Computed values

rev-vdW-DF2 run on Al(CH3)2ClF* dissociation to Al(CH3)2Cl* + F* on the RuAl(110) surface exposing both Al and Ru (remark: this method missed its lab check; an adsorbate has partly split; only an estimate, as no saddle converged) finished: activation energy from the adsorbed reactant = 0.81 eV
r²SCAN+rVV10//rev-vdW-DF2 run on bond-breaking step CH3OH* → CH3O* + hydrogen adatom on ruthenium (0001) with a preadsorbed CH3 density of 5.9 nm⁻², simulation cell of 1.02 nm² in the surface plane (remark: the same calculation in rev-vdW-DF2 missed its lab check on clean surfaces' barriers) finished: activation energy from the adsorbed reactant = 0.63 eV, activation energy of the reverse reaction from the separately adsorbed products = 1.15 eV, change in apparent activation energy relative to the clean surface, both measured from the gas phase = 0.17 eV
rev-vdW-DF2 run on the reaction HCOOH* → CHOH* + O* on Rh(211) precovered with 9.4 CO per nm², 1.07 nm² cell (remark: this method missed its lab check on clean surfaces' barriers; the barrier may be too high, as the path starts above the reactants' lowest state) finished: activation energy from the adsorbed reactant = 1.96 eV, activation energy of the reverse reaction from the separately adsorbed products = 1.00 eV, transition-state level on the energy profile, with the gas-phase reactant as zero = 1.20 eV, change in apparent activation energy relative to the clean surface, both measured from the gas phase = 1.30 eV
r²SCAN+rVV10//rev-vdW-DF2 run on the reaction Hf(NH)Cl2* → HfNCl2* + H* on Hf/N-terminated HfN(100) (remark: the same calculation in rev-vdW-DF2 missed its lab check; the barrier may be too low, as DFT didn't follow the whole path) finished: activation energy from the adsorbed reactant = 1.02 eV
optB88-vdW//rev-vdW-DF2 run on SiH(CH3)3* → Si(CH3)3* + H* on acac-precovered Ir(111) (3.1 acac/nm²), 1.61 nm² cell, acac: acetylacetonate (remark: the same calculation in rev-vdW-DF2 missed its lab check on clean surfaces' barriers; the layer has a lower arrangement that the search missed; the barrier may be too high, as the path starts above the reactants' lowest state; the layer rearranges into a higher form than its reference, and a lower one may exist; the search may have missed a lower arrangement of the layer) finished: activation energy from the adsorbed reactant = 1.25 eV, transition-state level on the energy profile, with the gas-phase reactant as zero = 0.77 eV
r²SCAN+rVV10//rev-vdW-DF2 run on the reaction MoO2(acac)2* → MoO2(acac)* + acac* on Mo(321) precovered with 9.0 NH per nm², 1.67 nm² cell, acac: acetylacetonate (remark: the same calculation in rev-vdW-DF2 missed its lab check on clean surfaces' barriers; the layer rearranges into a higher form than its reference, and a lower one may exist; the barrier may be far too high, as the path may not begin at the reactant's lowest pose; the surface itself rearranges; the search may have missed a lower arrangement of the layer; only an estimate, as no saddle converged) finished: activation energy from the adsorbed reactant = 1.40 eV
r²SCAN+rVV10//rev-vdW-DF2 run on reaction Ni(tmeda)(CH3)Cl* → Ni(tmeda)Cl* + CH3* on Al-terminated NiAl(100), tmeda: tetramethylethylenediamine (remark: the same calculation in rev-vdW-DF2 missed its lab check; a bond is so stretched that an adsorbate may be little more than its pieces; the saddle has no imaginary mode on a rigid slab) finished: activation energy from the adsorbed reactant = 0.36 eV
r²SCAN+rVV10//rev-vdW-DF2 run on reaction Ti(CH2)(CH3)Cp2* → Ti(CH3)Cp2* + CH2* on Si-terminated C49-TiSi2(021) (axes a < c < b) (remark: the same calculation in rev-vdW-DF2 missed its lab check) finished: activation energy from the adsorbed reactant = 0.84 eV
rev-vdW-DF2 run on formation of cyclo[C(CH2CH3)CH2CH2CH2CH]* and H* from cyclo[C(CH2CH3)CH2CH2CH2CH2]* on the CoSi2(110) facet with Co/Si termination (remark: this method missed its lab check) finished: activation energy from the adsorbed reactant = 0.61 eV
r²SCAN+rVV10//rev-vdW-DF2 run on the reaction AlCpI2* → AlCpI* + I* on Al/Rh-terminated RhAl(110) (remark: the same calculation in rev-vdW-DF2 missed its lab check; an adsorbate's ring lies on the surface, and has nearly left its metal) finished: activation energy from the adsorbed reactant = 0.22 eV
r²SCAN+rVV10//rev-vdW-DF2 run on the reaction Mo(PF3)6* → Mo(PF3)5* + PF3* on Si-terminated tetragonal MoSi2(112) precovered with 1.8 PF3 per nm², 1.65 nm² cell (remark: the same calculation in rev-vdW-DF2 missed its lab check on clean surfaces' barriers; the layer rearranges into a lower form than its reference; counts from the reactant's rearranged layer) finished: activation energy from the adsorbed reactant = 1.31 eV
rev-vdW-DF2 run on the reaction HCO* → CO* + H* on Al/Cu-terminated θ-CuAl2(101) (remark: this method missed its lab check; the surface itself rearranges) finished: activation energy from the adsorbed reactant = 1.09 eV
rev-vdW-DF2 run on the reaction CF3C(O)CC(CF3)O* → CF2C(O)CC(CF3)O* + F* on Al/Cu-terminated η2-CuAl(001) (axes b < c < a) (remark: this method missed its lab check) finished: activation energy from the adsorbed reactant = 0.20 eV
RPBE//rev-vdW-DF2 run on the reaction Al(N(CH3)2)2Br* → Al(N(CH3)2)Br* + N(CH3)2* on Al-terminated D023-ZrAl3(110) finished: activation energy from the adsorbed reactant = 0.60 eV, transition-state level on the energy profile, with the gas-phase reactant as zero = -0.90 eV
RPBE//rev-vdW-DF2 run on Si2H6* dissociation to SiH3SiH2* + H* on Si-terminated RhSi(011), a MnP-type structure indexed with b < a < c (remark: further bonds break past the saddle) finished: activation energy from the adsorbed reactant = 0.05 eV, transition-state level on the energy profile, with the gas-phase reactant as zero = 0.14 eV
optB88-vdW//rev-vdW-DF2 run on dissociation of adsorbed SiH2I2 into SiH2I* and I* on the Ni/Si-terminated (111) surface of NiSi at an EtCp precoverage of 1.9 nm⁻², simulation cell of 1.54 nm² in the surface plane (remark: the same calculation in rev-vdW-DF2 missed its lab check on clean surfaces' barriers) finished: activation energy from the adsorbed reactant = 0.00 eV, activation energy of the reverse reaction from the separately adsorbed products = 1.53 eV, transition-state level on the energy profile, with the gas-phase reactant as zero = -0.93 eV